Simulation summary

Compound; Case; Functional; Remark; out-of-plane IR intensity per cell [km/mol]
α-cristobalite SiO2(101) slab bearing 4.9 single silanols (≡Si-OH) per square nanometer of surface; "band of the O-H stretch of weakly hydrogen-bonded OH bonded to Si (the higher in wavenumber of 2 such; one mode per cell) at the reacting site before the step O-HfBr3* + H → O-HfBr2* + HBr (earlier: HfBr4 binds at O-H and loses Br as HBr), 1.6 nm² surface cell"; PBEsol; not checked against measurements; 180